[r2SCAN+rVV10] amorphous SiC:H with a hydrogen content of 42 at.% (simulation cell Si40C44H60), reaction Si-H + NH3 → Si-NH2 + H2 of one molecule with one Si-H bond, at one 1.48 Å bond picked as typical, with the attacked Si bonded to 1 H, 1 C and 2 Si, and the leaving H to 1 Si (remark: this method missed its lab check on reaction energies; the glass is a bond-switching model): reaction energy (relative to the gas-phase molecule and pristine glass, by-product in the gas phase, negative if exothermic) = 0.28 eV
[r2SCAN+rVV10//rev-vdW-DF2] CH3C(CH2)NCHC_ad → CH2C(CH2)NCHC_ad + H_ad on δ-Ni2Si (100) (Ni-terminated, axes b < a < c) (remark: not checked against measurements; the surface itself rearranges): ΔEr (each adsorbed species calculated separately) = 0.26 eV
[r2SCAN+rVV10] bare Ru(0001), reaction [C4H10O3P]H* + MoO2Cl2 → [C4H10O3P]MoOCl2(OH)* at a full inhibitor layer of butylphosphonic acid (bound by BuPO3H2 → PC4H10O3* + ½ H2; 5.7 per nm²), 1.57 nm² cell (remark: not checked against measurements; a chelated product may be lower; a product has no bond to the surface, and might desorb; the reference layer relaxed to a lower form): ΔE, separated reactants → adsorbed products = 0.15 eV
[rev-vdW-DF2//r2SCAN+rVV10] clean Ge(001) 2×1, reaction 2 Sb (top layer) → Sb2(g) + a dimer vacancy (desorption of a group V dimer) at the two atoms of one dimer (bare Sb and bare Sb), 2.56 nm² simulation cell (remark: not checked against measurements): reaction energy ΔEr to the isolated products = 4.27 eV
[RPBE//r2SCAN+rVV10] Si(100)-(2×1):Br with one Br on each dimer atom, etch step (*Si)2(*SiBr)SiBr + H(g) → Si-H-Si, with the radical bridging the two atoms whose bond has parted (H• breaking the Si-Si dimer bond), in-plane supercell area: 1.18 nm2 (remark: not checked against measurements; the product isn't quite the equation's): minimum ΔE_rxn over the sites sampled (separated reactants → product) = -0.93 eV
[optB88-vdW//rev-vdW-DF2] dissociation of adsorbed NCH2CHN into adsorbed CH2CHN and N on the Al/Ni-terminated NiAl(110) surface (remark: not checked against measurements): ΔEr (each adsorbed species calculated separately) = 0.20 eV
[r2SCAN+rVV10] As2Se3 in non-crystalline form, reaction As-Se + H2O → As-OH + H-Se of one molecule with one As-Se bond, attack on As bonded to 3 Se, cleaving one typical 2.5 Å bond to Se that bridges 2 As at 88° (remark: this method missed its lab check on reaction energies; a learned potential made the glass; the attacked bond doesn't fully break): ΔEr with respect to the isolated gas molecule and the empty glass host (exothermic if < 0) = 0.77 eV
[optB88-vdW//rev-vdW-DF2] the reaction CH3Cl* → CH3* + Cl* on Mo(111) (remark: not checked against measurements): ΔEr (each adsorbed species calculated separately) = -2.34 eV
[RPBE//rev-vdW-DF2] Cl abstraction from SiClN(C(CH3)(NCH3))(CH3)* by the Si-terminated NiSi2(111) surface to give SiN(C(CH3)(NCH3))(CH3)* and Cl* (remark: not checked against measurements): ΔEr (each adsorbed species calculated separately) = -0.32 eV
[r2SCAN+rVV10] pristine Cu(111), reaction Hf(NO3)4 → HfN4O12* (with its ring open) at a full inhibitor layer of acetic acid (bound by AcOH → C2H3O2* + ½ H2; 6.7 per nm²), less one molecule per cell,, 1.48 nm² periodic slab model (remark: not checked against measurements; the inhibitors move aside, over an unknown barrier): ΔE, separated reactants → adsorbed products = -2.32 eV
[RPBE//rev-vdW-DF2] COOH* → CO* + OH* on Rh(211) (remark: not checked against measurements): ΔEr (each adsorbed species calculated separately) = -0.92 eV
[ωB97M-V//r2SCAN+rVV10] dried a-SiO2 with strained, exposed Si sites and 1.4 free OH/nm², reaction HfCl4 → HfCl3* + Cl* (opening one of the surface's Si-O bonds), 1.45 nm² periodic slab model (remark: not checked against measurements; one patch of a glass that a learned potential made; the slab has a lower form): ΔE, separated reactants → adsorbed products = -2.95 eV
[optB88-vdW//rev-vdW-DF2] Al(C2H5)3I(a) → Al(C2H5)2I(a) + C2H5(a), Al3Sc(111), Al/Sc termination (remark: this method puts whole depositions too far uphill; an adsorbate has partly split): ΔEr (each adsorbed species calculated separately) = -0.57 eV
[r2SCAN+rVV10] hydrogenated amorphous silicon carbonitride (a-SiCN:H, 39 at.% H, Si36N22C28H54 cell), reaction Si-C + CH3OH → Si-OCH3 + H-C of one molecule with one Si-C bond, scission of a representative 1.87 Å bond, with 1 N and 3 C around the attacked silicon and 2 H and 2 Si around the leaving carbon, whose other bonds lie 105°, 113° and 117° from it (remark: this method missed its lab check on reaction energies; the glass is a bond-switching model): ΔEr with respect to the isolated gas molecule and the empty glass host (exothermic if < 0) = 0.15 eV
[optB88-vdW//r2SCAN+rVV10] pristine W(110), reaction [C3H9O3Si]* + HfCp(NMe2)3 → NMe2* + [C3H9O3Si]Hf(C5H5)(NMe2)2* (HfCp(NMe2)3 = (cyclopentadienyl)tris(dimethylamido)hafnium) at a full inhibitor layer of trimethoxy(phenyl)silane (bound by SiPh(OMe)3 → SiC9H13O3* + ½ H2; 1.3 per nm²), 1.48 nm² periodic slab model (remark: not checked against measurements; a product has no bond to the surface, and might desorb; other bonds change too): ΔE, separated reactants → adsorbed products = -1.43 eV
[r2SCAN+rVV10//rev-vdW-DF2] the reaction CH3CO* → CH3C* + O* on Al-terminated RuAl(100) (remark: not checked against measurements): ΔEr (each adsorbed species calculated separately) = 0.33 eV
[r2SCAN+rVV10//rev-vdW-DF2] formation of Al(CH3CH(CH2)CH3)2* and I* from Al(CH3CH(CH2)CH3)2I* on the Al3Ta(110) slab terminated by Al atoms (remark: this method puts whole depositions too far uphill): ΔEr (each adsorbed species calculated separately) = 0.17 eV
[rev-vdW-DF2] elementary step SiBr2I2* → SiBrI2* + Br* on Si-terminated MoSi2(10-11) (hexagonal phase) (remark: not checked against measurements; the surface itself rearranges): ΔEr (each adsorbed species calculated separately) = -1.35 eV
[optB88-vdW//r2SCAN+rVV10] amorphous HfO2 film surface with an areal OH density of 6.7/nm², reaction O-H* + Hf(MeCp)2Me(OMe) → O-Hf(MeCp)2Me* + MeOH (Hf(MeCp)2Me(OMe) = methoxo(methyl)bis(methylcyclopentadienyl)hafnium) at a full inhibitor layer of acetic acid (bound by AcOH + OH* → C2H3O2* + H2O; 6.7 per nm²), less one molecule per cell,, 1.19 nm² periodic slab model (remark: not checked against measurements; a surface atom is drawn up, over an unknown barrier; one patch of a glass that a learned potential made; other bonds change too): net reaction energy with reactants and products at infinite separation = -0.02 eV
[rev-vdW-DF2] reaction tmeda* → CH3N(CH2)CH2CH2N(CH3)CH3* + H* on Ni/Si-terminated NiSi(111), tmeda: tetramethylethylenediamine (remark: not checked against measurements): ΔEr (each adsorbed species calculated separately) = -0.37 eV
[r2SCAN+rVV10] ZrO2 in non-crystalline form, reaction Zr-O + H2 → Zr-H + H-O of one molecule with one Zr-O bond, typical-bond average, N = 3 (remark: this method missed its lab check on reaction energies; a learned potential made the glass; the search is unsure in glasses with a metal; at some sites the attacked bond doesn't fully break): ΔEr with respect to the isolated gas molecule and the empty glass host (exothermic if < 0) = 1.45 eV
[r2SCAN+rVV10//rev-vdW-DF2] CHNH* → CH* + NH* on Ir(111) (remark: not checked against measurements): ΔEr (each adsorbed species calculated separately) = -0.72 eV
[RPBE//rev-vdW-DF2] reaction Ti(N(CH3)2)2Cl2* + Al(N(CH3)2)2* → Al(N(CH3)2)2Cl* + Ti(N(CH3)2)2Cl* on Al-terminated Al3Ti(110) (remark: this method puts whole depositions too far uphill): ΔEr (each adsorbed species calculated separately) = -0.30 eV
[r2SCAN+rVV10//rev-vdW-DF2] Al(CH3)2Cl2* + Ti(CH3)Cl2* ⟶ Ti(CH3)2Cl2* + Al(CH3)Cl2* step at the Al-terminated γ-TiAl (110) slab (remark: this method puts whole depositions too far uphill; the energy of spin polarization is rev-vdW-DF2's; the slab's lower magnetic state isn't used): ΔEr (each adsorbed species calculated separately) = -0.76 eV
[rev-vdW-DF2] elementary step CH3C(O)CHCCH2* → CH3CO* + CH2CCH* on Si-terminated IrSi(011) (b < a < c setting) (remark: not checked against measurements): ΔEr (each adsorbed species calculated separately) = 0.27 eV
[r2SCAN+rVV10] non-crystalline Si3N4 with 4.3 surface NH2 and 4.3 surface NH per square nanometer, reaction Ru(dmbd)(CO)3 → Ru(dmbd)(CO)2* + CO (Ru(dmbd)(CO)3 = tricarbonyl(2,3-dimethylbutadiene)ruthenium) at a full inhibitor layer of butanal (bound by butanal → C4H8O*; 0.9 per nm²), 1.16 nm² periodic slab model (remark: not checked against measurements; a spectator ligand has slipped on or left its metal; its edge-sharing tetrahedra may be unusually reactive; one patch of a glass that a learned potential made; the slab has a lower form): net reaction energy with reactants and products at infinite separation = 1.41 eV
[r2SCAN+rVV10//rev-vdW-DF2] the reaction PO* → O* + P* on Al/Ir-terminated IrAl(110) (remark: not checked against measurements): ΔEr (each adsorbed species calculated separately) = -0.06 eV
[optB88-vdW//rev-vdW-DF2] CH3NCH2(ads) → CH3NCH(ads) + H(ads) on Si-terminated Mo3Si(110) (remark: not checked against measurements): ΔEr (each adsorbed species calculated separately) = 0.46 eV
[optB88-vdW//rev-vdW-DF2] step Al(CH3)2(ad) + [Co(tmeda)Cl2](ad) → Al(CH3)2Cl(ad) + [Co(tmeda)Cl](ad) at the Al/Co-terminated (110) face of CoAl, tmeda: tetramethylethylenediamine (remark: this method puts whole depositions too far uphill): ΔEr (each adsorbed species calculated separately) = -0.78 eV